Computed values

| Compound | Symmetry | Theory | Remark | Formation energy from the elements [eV atom⁻¹] |
|---|---|---|---|---|
| Ti3MoAl4 | C2/m | r2SCAN | - | -0.4 |
| LaNiAuGa | R3m | r²SCAN+rVV10 | - | -0.6 |
| orthorhombic In2N3Sc | Imm2 | LDA | doubtful: it includes the strain energy of another functional's geometry | -0.7 |
| orthorhombic C3NNbTi3 | Amm2 | WC | doubtful: it includes the strain energy of another functional's geometry | -1.2 |
| tetragonal GaNSr | P4/nmm | HSE06 | doubtful: it includes the strain energy of another functional's geometry | -0.6 |
| tetragonal AgAu3Ni2 | P4/mmm | r²SCAN+rVV10 | - | 0.1 |
| monoclinic Au3Cl3Cs3K2Rb | Cm | r2SCAN | - | -1.2 |
| CoSn2 | I4/mcm | HSE06 | doubtful: it includes the strain energy of another functional's geometry | 0.2 |
| LiTiPdGa | F-43m | PBEsol | - | -0.6 |
| LaSF | P63/mmc | AM05 | - | -3.1 |
| SnHf3CGe3 | P3m1 | MS-B86bl | - | 0.5 |
| AuAlS2 | I-42d | TM | - | -0.5 |
| tetragonal BaSe3 | P-42_1m | optB86b-vdW | - | -1.1 |
| monoclinic AlBiSe | P2_1/m | SCAN | doubtful: it includes the strain energy of another functional's geometry | -0.5 |
| PbRhF6 | R-3 | LDA | doubtful: it includes the strain energy of another functional's geometry | -2.0 |
| Sc4Ag4Al3Ga | Imm2 | PBEsol | - | -0.4 |
| tetragonal Nd2PSb | P4/mmm | PBEsol | not the ground state; doubtful | -1.2 |
| tetragonal CaGa4Ti2 | I4/mmm | vdW-DF3-opt2 | - | -0.5 |
| Zr2MoIn | P4/mmm | HSE06 | - | -0.3 |
| tetragonal NbSi2TiY2 | P-4m2 | PBEsol | - | -0.7 |
| tetragonal Cr8Mo | I4/mmm | PET-OMat-S (machine-learned potential) | - | 0.0 |
| Y4Zr4Pb3Sb | I4mm | HSE06 | - | -0.7 |
| Zn6TiO8 | Fm-3m | MS0 | - | -1.7 |
| trigonal Cd2HgSeTe2 | P3m1 | PBEsol | - | -0.3 |
| monoclinic Cd2Hg3STe4 | Cm | r²SCAN+D3(BJ)-ATM | - | -0.3 |
| orthorhombic GeSiTiW | Pmm2 | PET-OMAD-S (machine-learned potential) | - | -0.3 |
| hexagonal P2RuSc6 | P-62m | r²SCAN+D3(BJ)-ATM | - | -0.9 |
| Ag2HgI4 | I-42m | PBEsol | - | -0.4 |
| trigonal Hf2N4Ti3 | P-3m1 | HSE06 | doubtful: it includes the strain energy of another functional's geometry | -1.6 |
| LuYO4 | Cm | SevenNet-0 (machine-learned potential) | doubtful: it relaxed to a cell whose proportions differ from the given one's by over 8% | -3.0 |
| monoclinic Ag2Al2SSe3 | C2 | PBEsol | - | -0.6 |
| orthorhombic N2NbZr | Pmmn | PET-MAD-S 1.6 (machine-learned potential) | - | -1.6 |